Computed values

gas-phase reaction Ru(C2H5)Cp(CO)2 → RuHCp(CO)2 + C2H4
functional: transition-state theory on CCSD(T)//PBE0-D3(BJ) with Lindemann falloff
remark: the same calculation in ωB97M-V missed its lab check on main-group rates; a bond opens before this saddle, over an unknown barrier
log k upper limit (base 10, k in s⁻¹) at 300 °C and 100 Pa N2: -4.9

fcc Cu, point defect Pd_Cu
functional: RPBE
remark: the same calculation in PBEsol missed its lab check
principal value of the isotropic elastic dipole tensor, P (positive = expansive): 3.0 eV

tetragonal P42/nmc phase of Hf0.5Zr0.5O2 with Y on 6.25% of the cation sublattice, 1.56% of O sites vacant for charge compensation and a further 3.12% vacant without compensation, cell and ions relaxed to zero stress, single Hf15Zr15Y2O61 SQS cell
functional: r2SCAN+rVV10
ECN(O): 3.4
mean bond length around O: 2.155 angstrom

c-Ge (Fd-3m) at a substitutional As doping level of 3.4×10²⁰ cm⁻³ (atomic fraction 0.781%), regularly spaced neutral dopants, constrained to the pristine r2SCAN cell, no SO coupling, CBM assigned to the L point
functional: TASK on r2SCAN geometries
remark: the same calculation in HSE06 missed its lab check; the band edge that is followed isn't the host's outermost in this method
theoretical energy gap change of the dopant-free host with an equal number of excess electrons in a homogeneous neutralizing background: -0.006 eV

dissociative electron attachment to gas-phase ZrClBr yielding Br⁻ and ZrCl
functional: r2SCAN-D4//ωB97X-D3(BJ)
remark: not checked against measurements; a ground state's spin is unsure
thermodynamic threshold (T = 0 K): 1.33 eV

H2O* ⟶ OH* + H* at the Al-terminated (110) facet of γ-phase TiAl
functional: optB88-vdW//rev-vdW-DF2
remark: not checked against measurements
reaction energy relative to isolated adsorbed species, without coadsorbate interactions: -1.36 eV

bixbyite In2O3 (No. 206), point defect S_O, charge +3, spin 1/2, about C1 symmetry, nucleus: O with 1 S at 1.59 Å and 2 In at 2.42 to 2.44 Å, 1.59 Å from the atom with the most spin
functional: HSE06 hybrid DFT
remark: this charge is never the stable one
¹⁷O Fermi contact term: -22.0 MHz
anisotropic ¹⁷O hyperfine coupling constant b (A∥ = a + 2b): -41.8 MHz
¹⁷O quadrupole coupling constant: -9.07 MHz
asymmetry of the EFG tensor: 0.79
net unpaired spin inside the atomic Voronoi polyhedron: 0.232 electrons
s-orbital spin population in the atom's PAW sphere: 0.004 electrons

one Zn atom on a substrate-free 1T-HfS2 single layer with an isolated S vacancy in the upper atomic plane of S, as adsorbed, incident from above
functional: r2SCAN+rVV10
Bader charge on the Zn atom: 0.08 e
Hirshfeld moment on Zn: 0.00 μB
total spin moment of the cell: 0 μB
shortest Zn–Hf interatomic distance: 3.02 angstrom

CsCl-type YMg, r2SCAN-relaxed structure
functional: DFT (PBEsol)
G/A (ballistic) across (001): 0.634 ×10¹⁵ S/m²
G/A (ballistic) across (110): 0.640 ×10¹⁵ S/m²
G/A (ballistic) across (111): 0.605 ×10¹⁵ S/m²

α-quartz SiO2(0001) slab terminated with 9.7 fluorine atoms per nm², etch step (*O)SiF3 + HF(g) + H2O(g) → *OH + H2O(g) + SiF4(g) (HF breaking the last Si-O back bond, with H2O as the proton's relay; once the site has reacted with 1 HF), supercell cross-section 1.44 nm²
functional: r2SCAN+rVV10
remark: not checked against measurements
total adsorption energy of the two co-adsorbed reactants (negative for exothermic adsorption): -0.85 eV
reaction energy from separated reactants to separated products: -0.09 eV
reaction energy before product desorption (relative to isolated reactants): -1.30 eV
energy to remove the two co-adsorbed product molecules to the gas phase: 1.20 eV

the transition state of the gas-phase ligand exchange Al(CH3)2Cl + Si2H6 → AlH(CH3)Cl + CH3SiH2SiH3, singlet path
functional: ωB97X-D3(BJ)
absolute value of the imaginary frequency: 351 1/cm
r_Al–Si (extra reactant–reactant bond): 2.60 angstrom
Al-Si Mayer bond order (extra bond between the reactants): 0.29
net Hirshfeld charge on the first reactant moiety: 0.03 e

orthorhombic Ni2Si (No. 62), 0.2 atomic percent excess nickel
functional: RPBE + transition-state theory with r2SCAN vibrations
remark: the same calculation in r2SCAN missed its lab check on diffusion in compounds; a lower path may exist
activation energy for net-transport (not tracer) diffusion of Si along the b axis at 300 °C: 1.35 eV
lg D of Si parallel to b at 100 °C, mass-transport diffusivity rather than tracer diffusivity, D in cm² s⁻¹: -24.0
lg D of Si parallel to b at 300 °C, mass-transport diffusivity rather than tracer diffusivity, D in cm² s⁻¹: -17.7
lg D of Si parallel to b at 400 °C, mass-transport diffusivity rather than tracer diffusivity, D in cm² s⁻¹: -15.9

the reaction H2* + O* → OH* + H* on Si-terminated Mo3Si(110)
functional: harmonic transition-state theory on RPBE//rev-vdW-DF2
log10 of the forward rate constant in s⁻¹ at 200 °C, per site at unit coverages: 7.9
log10 of the forward rate constant in s⁻¹ at 300 °C, per site at unit coverages: 8.7
log10 of the forward rate constant in s⁻¹ at 400 °C, per site at unit coverages: 9.3
log10 of the reverse rate constant in s⁻¹ at 300 °C, per site at unit coverages: 8.2

gaseous Al(tBu)3⁻, doublet, anion of: tris(tert-butyl)aluminium
functional: ωB97X-D3(BJ)
zero-point vibrational energy (ZPVE): 9.884 eV

one K atom on defect-free freestanding single-layer 1T-HfSe2
functional: rev-vdW-DF2 on r2SCAN+rVV10 geometries
remark: not checked against measurements; may not be converged
ΔE‡ for passage through the sheet, relative to the landing site: 5.62 eV

clean C54-TiSi2(001) slab, C atom (bonded to 3 H and C) of intact adsorbed Pt(MeCp)Me3, adsorbed at a surface density of 0.64 × 10¹⁴ per cm²
functional: r2SCAN ΔSCF on r2SCAN+rVV10 geometries
remark: not checked against measurements; the thin slab distorts; the surface is metastable, as it has a lower form; partly dissociated, with a bond stretched by over 18%; at best metastable, as a reacted form is lower
core-level C 1s binding-energy shift (relative to C bonded to 3 H and C in gaseous Pt(MeCp)Me3, after adding the adsorbate-free surface's work function): -1.87 eV
initial-state part of the C 1s shift (relative to C bonded to 3 H and C in gaseous Pt(MeCp)Me3, after adding the adsorbate-free surface's work function): 0.25 eV
final-state (screening) part of the C 1s shift (relative to C bonded to 3 H and C in gaseous Pt(MeCp)Me3, after adding the adsorbate-free surface's work function): -2.12 eV

pristine (0001) facet of Co, ordered monolayer of the alcohol C4H10O (R-OH → RO* + ½ H2, R = butyl), 4.76 × 10¹⁴ molecules/cm², 1 per cell
functional: BEEF-vdW on rev-vdW-DF2 geometries
remark: this kind of calculation missed its lab check; such changes were mostly too negative
coating-induced work function change: -1.92 eV

aqueous reaction of H3PO4 with Si(NH2)(OH)2–NHSiH3 (a molecular model of silicon nitride) to cleave the Si–N linkage, with 3 extra explicit water molecules and 1 M etchant, via an associative route
functional: LC-ωPBE-D3(BJ)/SMD//B3LYP-D4
remark: this method missed its lab check; probably overstates the barrier, as another protonated group would leave first; ωB97M-V's Si-N barriers are far below those from measured etch rates
Gibbs free energy barrier at 25 °C (largest rise from the reactants or any preceding minimum): 26.3 kJ mol⁻¹
log10(k_Eyring/s⁻¹) per bond at 25 °C with 1 mol/L etchant: 8.2

nonpolar orthorhombic Pbcn polymorph of HfO2 in which Gd occupies 3.12% and Sc occupies 3.12% of the metal sites while vacancies on 1.56% of the O sites maintain electroneutrality, cell and ions relaxed to zero stress, single Hf30GdScO63 SQS cell
functional: r2SCAN+rVV10
remark: not checked against measurements
energy above the polar orthorhombic phase (Pca2_1): 81.3 meV per formula unit

wurtzite Al0.75Sc0.25N with Ge on 6.25% of the cation sites and compensating vacancies on 2.08% of the cation sites, stress-free, one quasi-random Al32Sc12Ge3N48 cell, single domain
functional: DFT (PBEsol)
remark: not checked against measurements
elastic constant C11: 299 GPa
elastic constant C12: 139 GPa
elastic constant C13: 115 GPa
elastic constant C33: 218 GPa
elastic constant C44: 91 GPa

amorphous InGaZnO4 of low density (5.24 g/cm³), Zn atom (bonded to 3 O; to 4 O without the defect; 2.29 Å from the defect) at an O vacancy (charge 0; the missing O was bonded to 1 In and 3 Zn; nearest metals Zn at 1.8 Å, In at 1.9 Å, Zn at 2.3 Å and Zn at 2.7 Å)
functional: HSE06 on r2SCAN geometries
remark: such values missed their lab check; a learned potential made the glass
⁶⁷Zn NQCC (C_Q): 50.0 MHz

gaseous Al(NEtMe2), name: (ethyldimethylamine)aluminium
functional: ωB97X-D3(BJ)
Hirshfeld atomic charge of Al: -0.21 e
Hirshfeld charge on the ethyldimethylamine ligand: 0.21 e
Hirshfeld Nα − Nβ for the Al atom: 0.84
Hirshfeld spin population on the ethyldimethylamine ligand: 0.15

gaseous ZnEt(OH)⁺, doublet, cation of: ethyl(hydroxo)zinc
functional: ωB97X-D3(BJ)
zero-point vibrational energy (ZPVE): 2.032 eV

cubic Al2Lu (No. 227), site-exchange disorder, LRO parameter 0.76, ordered = 1, random = 0
functional: DFT (PBEsol)
typical spacing from one lutetium atom to the closest other lutetium atom: 3.29 angstrom
typical interatomic distance from lutetium to the closest aluminum atom: 3.09 angstrom
typical spacing from one aluminum atom to the closest other aluminum atom: 2.68 angstrom